r²SCAN run on V4InGeN2 [P-6m2] finished: mean interband ε2 from 800 to 2500 nm = 41
r²SCAN run on Nb14PdPt [Cmmm] finished: interband ε2 (0.5 eV) = 155, interband ε2 (0.75 eV) = 96, interband ε2 (1 eV) = 63, interband ε2 (1.25 eV) = 44, interband ε2 (1.5 eV) = 34, interband ε2 (2 eV) = 25
r2SCAN+U run on tetragonal K2MnV2O7 [P-42_1m, tetragonal] finished: largest spin moment within a sphere = 4.01 μB, mean spin splitting in the top 1 eV of filled states = 0.000 eV, mean spin splitting in the bottom 1 eV of empty states = 0.001 eV, best other order less best altermagnet = -0.1 meV per magnetic atom
r²SCAN run on monoclinic Y6PSe3S2 [C2/m, monoclinic] finished: band centre from the Fermi level (filled shells, S 3p) = -5.61 eV
r²SCAN run on Ag2Au3Al [Cmmm] finished: bulk modulus = 124 GPa
r2SCAN+rVV10 run on Zr4TiTe8 [R-3m] finished: mean Bader charge (Zr) = 1.69 e, mean Bader charge (Ti) = 1.34 e, mean Bader charge (Te) = -1.01 e
r²SCAN run on tetragonal ZrTi2Pd9 [P4/mmm, tetragonal] finished: wavelength (dip in reflectance) = 460 nm, reflectance (dip in reflectance) = 59 %
r2SCAN+rVV10 run on tetragonal RbBa4P3O [I4/mcm, tetragonal] finished: quadrupole coupling size (Ba) = 38.9 MHz, highest NQR line (Ba) = 22.3 MHz, field gradient Vzz (O) = -0.49 ×10²¹ V/m², field gradient's asymmetry (O) = 0.00, quadrupole coupling size (O) = 0.301 MHz, highest NQR line (O) = 0.090 MHz
HSE run on trigonal BaAgCuF6 [P312, trigonal] finished: computed least direct gap = 1.46 eV
r²SCAN run on Ta3V3Rh2 [Pmm2] finished: colour CIELAB (L*) = 86, colour CIELAB (a*) = -3, colour CIELAB (b*) = 6, colour CIELAB (C*) = 6
r²SCAN run on hexagonal CuNbS2 [P6_3/mmc, hexagonal] finished: mean Bader basin volume (Cu) = 18.0 Å³, mean Bader basin volume (Nb) = 13.3 Å³, mean Bader basin volume (S) = 20.3 Å³
r²SCAN run on hexagonal Mg14ZnSi [P-6m2, hexagonal] finished: plasma frequency = 4.96 eV, rms Fermi velocity = 7.34 ×10⁵ m/s, resistivity times mean free path = 15.4 ×10⁻¹⁶ Ω m², lowest plasma frequency = 4.82 eV, highest plasma frequency = 5.23 eV, resistivity times mean free path along best axis = 13.9 ×10⁻¹⁶ Ω m²
r2SCAN shifted to the HSE06 gap run on CuAu-I GaAlAs2 finished: refractive index at 589 nm (across c) = 3.44, refractive index at 589 nm (along c) = 3.46
r²SCAN run on cubic CaLaPtAu [F-43m, cubic] finished: wavelength (dip in reflectance) = 730 nm, reflectance (dip in reflectance) = 39 %
r²SCAN run on Y2AgSi3 [Fmmm] finished: resistivity times mean free path along worst axis = 37.2 ×10⁻¹⁶ Ω m²
r²SCAN run on trigonal SrMgCu2Ga2 [P-3m1, trigonal] finished: quadrupole coupling size (Mg) = 4.65 MHz, highest NQR line (Mg) = 1.39 MHz, field gradient Vzz (Cu) = 1.12 ×10²¹ V/m², field gradient's asymmetry (Cu) = 0.00, quadrupole coupling size (Cu) = 5.94 MHz, highest NQR line (Cu) = 2.97 MHz